formula & symmetry & system & theory & average DOS within approximately ±0.4 eV of the Fermi level [states/eV per atom] \\
\hline
CuNi4Ti & F-43m & Mo dopant on a Ti site, substitution level 1/4 & vdW-DF3-opt1 & 0.767 \\